Calculated properties

Q: What does rev-vdW-DF2 give for Ni(tmeda)Cl2 adsorbed on Ni/Si-terminated NiSi(111) precovered with 7.8 Ni per nm² (1.54 nm² cell, tmeda: tetramethylethylenediamine) (remark: an adsorbed state may be short-lived; it may split as it lands)?
A: The net atoms-in-molecules (AIM) charge of the adsorbate is -0.36 e, the Δφ on adsorption is -1.07 eV and the harmonic ν_max of the adsorbate is 3055 cm-1.

Q: What does binary-encounter-Bethe (BEB) theory on G0W0 levels//ωB97X-D3(BJ) give for gaseous CF3CF2CHF2 (name: 1,1,1,2,2,3,3-heptafluoropropane) (remark: not checked against measurements)?
A: The ionization rate constant Kiz for Maxwellian electrons at Te = 2 eV is 2.2e-17 m³/s, the ionization rate constant Kiz for Maxwellian electrons at Te = 3 eV is 4.1e-16 m³/s, the ionization rate constant Kiz for Maxwellian electrons at Te = 5 eV is 5.2e-15 m³/s and the ionization rate constant Kiz for Maxwellian electrons at Te = 10 eV is 4.6e-14 m³/s.

Q: What does B3LYP-D4/C-PCM give for the first intermediate in Ge–Si bond rupture by aqueous OH⁻ attack on a Ge(SiH₃)(OH)₂–SiH₃ cluster representing SiGe (4 further explicit waters, etchant at 1 mol/L, associative path; at this point: adduct)?
A: The d(Ge–Si) for the bond to the leaving group is 2.399 Å.

Q: What does RPBE on r2SCAN geometries give for substitutional Na on the W site in amorphous W₅₀Si₂₀N₃₀ (mean over sites) (remark: not checked against measurements; a learned potential made the glass)?
A: The ΔE_sub, reference: bulk Na, bulk W is 1.50 eV.

Q: What does rev-vdW-DF2 give for the reaction Mo(N(CH3)2)2N* → Mo(N(CH3)2)2* + N* on Mo/N-terminated β-Mo2N(001)?
A: The stretched Mo-N bond length in the TS geometry (bond breaking) is 3.35 Å, the transition-state imaginary-mode wavenumber with immobile slab atoms, sign dropped is 79 cm-1, the net adsorbate charge at the transition state from Bader analysis is -1.25 e and the E_ZPE(TS) − E_ZPE(IS) is -0.04 eV.

Task: estimate the r2SCAN ΔSCF on r2SCAN+rVV10 geometries result for a surface Rh atom (bonded to 9 Rh, and to Si of the adsorbate; level with the adsorbate-free surface's top heavy atom; one of 2 alike) beside the adsorbed product of the step SiH2Cl* → SiH2* + Cl* (earlier: SiH2Cl2 dissociates at its bond to Cl) on clean Rh(111) (coverage 1.01 per nm²) (remark: its lab check passed, but had no case like this; the product may have lower forms).
Answer: EB(Rh 3d5/2) (EF = 0, calibrated to one experimental line) 306.90 eV, binding energy offset of the rhodium 3d5/2 photoemission peak from the substrate's own peak -0.32 eV, initial-state contribution to the substrate-referenced rhodium 3d5/2 binding-energy shift -0.52 eV and ΔBE_final(Rh 3d5/2) vs. substrate peak 0.20 eV

Q: What does PBEsol give for a single Cu adatom on clean IrO₂(110) (unreacted with the surface) (remark: the same calculation in r2SCAN+rVV10 missed its lab check; may include a change of the surface itself; the thin slab distorts)?
A: The adatom binding energy Eb, free-atom reference (positive = bound) is 3.15 eV.

Q: What does rev-vdW-DF2//r2SCAN+rVV10 give for the reaction 2 As (top layer) → As2(g) + a dimer vacancy (desorption of a group V dimer) at the two atoms of one dimer (bare As and bare As) on bare Si(001)-(2×1) surface, biaxial strain −3.0% (2.22 nm² cell) (remark: not checked against measurements)?
A: The ΔE_rxn (separated products) is 4.15 eV.

Task: estimate the r2SCAN result for a Ga atom (with a share of the trapped electrons; neighbours O at 1.87, 1.89 and 1.89 Å; nearest metal Ga at 2.41 Å; 3.21 Å from the defect) at interstitial H (charge -1; as a hydroxyl; nearest metals Ga at 2.4 Å, Ga at 2.6 Å, Ga at 2.6 Å, Ga at 2.7 Å and Ga at 2.8 Å) in amorphous-phase Ga₂O₃ (remark: not checked against measurements; a learned potential made the glass; metals trap two of the electrons; includes a lasting rearrangement of the glass; without the cell's charged background, about 0.2 eV higher per unit of positive charge; with the core hole its sign may differ).
Answer: Ga 1s BE shift (initial state only) vs. mean Ga BE of the defect-free film -0.36 eV and initial-state Ga 1s core-level binding energy shift relative to the same atom in the defect-free structure -0.05 eV

Q: What does harmonic transition-state theory on r2SCAN+rVV10//rev-vdW-DF2 give for the reaction COH* → CO* + H* on Ir(100) (remark: the same calculation in rev-vdW-DF2 missed its lab check on barriers)?
A: The log10 k_fwd (s⁻¹) at 200 °C is 4.2, the log10 k_fwd (s⁻¹) at 300 °C is 5.6, the log10 k_fwd (s⁻¹) at 400 °C is 6.6 and the log10(k_rev/s⁻¹) at 300 °C, per site at unit coverages is -3.7.

Task: estimate the HSE06 on r2SCAN geometries result for a Zn atom (bonded to 4 O; 3.54 Å from the defect) at an O vacancy holding one H (charge +1; as H on metal; the missing O was bonded to 1 In and 3 Zn; nearest metals Zn at 2.0 Å, In at 2.2 Å, Zn at 2.3 Å, In at 3.0 Å and Zn at 3.1 Å) in amorphous In-Zn-O with In:Zn = 1:1 (remark: such values missed their lab check; a learned potential made the glass; includes a lasting rearrangement of the glass).
Answer: zinc-67 quadrupolar coupling C_Q -32.0 MHz

Task: estimate the r2SCAN on r2SCAN+rVV10 geometries result for a Zr atom (in C6H18N3Zr; bonded to 3 N, and to 3 O of the surface) of the adsorbed product of the step O-H* + Zr(NMe2)4 → O-Zr(NMe2)3* + HNMe2 on hydroxyl-terminated hexagonal La₂O₃(0001) with a surface OH density of 10.0 nm⁻² (coverage 0.83 per nm²) (remark: one of several forms of this termination; the surface is metastable, as it has a lower form; the product may have lower forms; a little less sure, as it converged slowly).
Answer: Bader charge of Zr with the core hole (hole charge included) 2.46 e and number of electrons gained by the adsorbate on core-hole formation from Bader analysis, which overestimates the charge transfer 0.36

Task: estimate the DD-PBE0 on HSE06 geometries result for a defect pair of scandium incorporated on the hafnium sublattice and fluorine incorporated on the oxygen sublattice in monoclinic HfO₂ (charge -1, spin 1/2, on the O site with 3 Hf at a mean 2.08 Å, about C1 symmetry, nucleus: Hf with 7 O at 2.04 to 2.24 Å, 3.54 Å from the atom with the most spin).
Answer: Voronoi spin population of the atom 0.010 electrons

Task: estimate the DD-RSH-CAM result for Na on Si's site in diamond cubic Si [Fd-3m] (remark: a charge may not be stable).
Answer: E(2+/+) - E_VBM 0.13 eV and E_CBM - E(2+/+) 0.96 eV

Task: estimate the LAK on r2SCAN geometries result for an O atom (bonded to 2 In and 1 Ga; 2.85 Å from the defect) at an O vacancy with one H 3.3 Å away (charge -1; as H on metal; the missing O was bonded to 2 Ga and 1 Zn; the metals nearest to the vacant site are Ga at 1.6 Å, In at 2.0 Å, Ga at 2.2 Å, Zn at 3.3 Å and In at 3.7 Å) in amorphous In-Ga-Zn oxide (In:Ga:Zn = 10:1:1) (remark: such values missed their lab check; a learned potential made the glass; it may ionize in a larger cell; metals trap two of the electrons, and in HSE06 such forms are almost never as stable as charge +1; includes a lasting rearrangement of the glass).
Answer: C_Q (e²qQ/h) of ¹⁷O 5.33 MHz

Task: estimate the optB88-vdW//rev-vdW-DF2 result for SiH₂I adsorbed on the Cp-precovered, Co/Si-terminated CoSi(100) surface (1.9 Cp/nm²) (1.56 nm² cell) (remark: the same calculation in rev-vdW-DF2 missed its lab check on clean surfaces).
Answer: formation energy relative to SiH₄(g), HI(g) and H₂(g) -2.47 eV

Q: What does r2SCAN give for ZnO (hexagonal, P63mc) with 6.25% P occupancy on the Zn site (2.6×10²¹ cm⁻³) (periodic array of neutral dopants, at the undoped r2SCAN lattice, site symmetry m, no spin-orbit coupling) (remark: not checked against measurements)?
A: The Fermi level position above the CBM (pristine host, same electron density, compensating jellium) is 1.785 eV.

Task: estimate the HSE06 result for an O atom (bonded to 2 Ga at 1.85 to 1.86 Å and 1 Zn at 2.14 Å; 3.2 Å from the defect's centre; 3.5 Å into the amorphous InGaZnO4 from the interface) at an O vacancy with added S (charge 0; 0.7 Å into the amorphous InGaZnO4 from the interface) in a stack of a-SiO₂/a-InGaZnO₄ stack (remark: one small model of the interface).
Answer: IAO-derived net atomic charge q(O) in the ground state -0.92 e

Q: What does r2SCAN with a full core hole give for an O atom (neighbours Zn at 1.95 Å (which has 4 O), Zn at 2.00 Å (4 O), In at 2.06 Å (6 O), In at 2.31 Å (5 O)) in amorphous In-Zn-O with In:Zn = 1:2 (defect-free, quenched sample 1, 1 eV broadening, energy scale calibrated to ZnO's measured peak) (remark: such values missed their lab check; a learned potential made the glass)?
A: The onset energy of the oxygen K-edge NEXAFS spectrum at the 0.25 Mb level is 531.45 eV, the centroid energy of the O K-edge absorption spectrum between 528 and 548 eV is 538.68 eV, the E_peak (O K-edge XAS, peak 1 of 2) is 533.0 eV and the hν at the 2nd of 2 O K-edge absorption maxima is 539.8 eV.

Q: What does r2SCAN-D4//ωB97X-D3(BJ) give for the reactant complex of the gas-phase ligand exchange IrHF5 + BH3 → IrH2F4 + BH2F (quartet) (remark: not checked against measurements; strong spin-orbit coupling is left out)?
A: The enthalpy minus the summed enthalpies of the isolated reactants, all at 298 K is -89.7 kJ/mol.

Q: What does transition-state theory on r2SCAN+rVV10 give for the reaction Zr-O + NH3 → Zr-NH2 + H-O of one molecule with one Zr-O bond in vitreous ZrSiO₄ (at one 1.93 Å bond picked for a low transition state and for a low product, with the attacked Zr bonded to 7 O, and the leaving O to 2 Zr at an angle of 116° to the bond) (remark: not checked against measurements; a learned potential made the glass; other bonds change too; may be several orders of magnitude too high; the search is unsure in glasses with a metal; the attacked bond doesn't fully break; no tunnelling or back reaction)?
A: The log₁₀ of the elementary-step rate constant in s⁻¹ once the molecule has reached the bond, at 25 °C is 0.9 and the common logarithm of the rate per bond in s⁻¹ at sorption equilibrium with 1 bar of gas at 25 °C is 0.9.

Task: estimate the CCSD(T)//ωB97X-D3(BJ) result for gaseous Si(CH2tBu)Cl3 (name: trichloro(neopentyl)silane) (remark: not checked against measurements).
Answer: vertical ionisation energy (VIE) 10.81 eV, adiabatic ionisation potential (AIP) 9.92 eV and E(neutral) − E(anion) at the anion's equilibrium geometry 2.46 eV

Task: estimate the r2SCAN+rVV10 result for the band of the Si-N stretch of NH2 bonded to Si (mixed with the bend of NH bonded to two Si; motion of the slab's own bonds; 2 modes per cell) at the reacting site after the step N-HfCl3* + NH3 → N-HfCl2(NH2)* + HCl (earlier: HfCl4 binds at N-H and loses Cl as HCl) on (0001) face of beta-Si₃N₄ carrying 6.0 NH₂ sites and 6.0 NH sites per nm² (1.5 nm² cell) (remark: not checked against measurements; the product may have lower forms).
Answer: IR intensity per cell from the dynamic dipole normal to the surface 7.4 km/mol

Q: What does DLPNO-CCSD(T)/CBS//B3LYP-D4 plus ωB97M-V/SMD solvation give for the aqueous oxidation of the Si-P bond of Si(OH)3-PH2 (a cluster model of phosphorus-doped silicon) by H2O2 (3 further explicit waters, etchant at 1 mol/L, multistep oxidation) (remark: this method missed its lab check; the change with temperature is unreliable; a lower path may exist)?
A: The log10 of the per-bond transition state theory rate in s⁻¹ at 80 °C in 1 M etchant is -5.0.